First-principles data

Task: estimate the r2SCAN result for Fe5Pd4 [I4/mmm].
Answer: energy of formation -0.07 eV/atom

Q: What does r2SCAN give for CrCuPd2 [P4/mmm]?
A: The energy of formation is -0.14 eV/atom.

Q: What does vdW-DF3-opt2 give for ordered Sn0.5Ge0.5S2 [P2/m]?
A: The energy of formation is -0.33 eV/atom.

Q: What does r2SCAN+rVV10 give for sodium tetrachloroindate (NaInCl4) [P2/c]?
A: The energy of formation is -1.67 eV/atom.